First-principles data

Calculations on CoTeI [P2_1/m, monoclinic] with r2SCAN+rVV10 yield a formation energy of -0.29 eV per atom. With DFT (r2SCAN), we obtain for Ti2MnRh2AuAlGa [I212121] a formation energy of -0.65 eV per atom. With vdW-DF-cx, we obtain for Ru2CuAl3 [Cmmm, orthorhombic] (remark: doubtful: it includes the strain energy of another functional's geometry) a formation energy of -0.56 eV per atom. Calculations on Ru3Ir2Ni [P3m1, trigonal] with r2SCAN+rVV10 (remark: doubtful: it includes the strain energy of another functional's geometry) yield a formation energy of 0.05 eV per atom.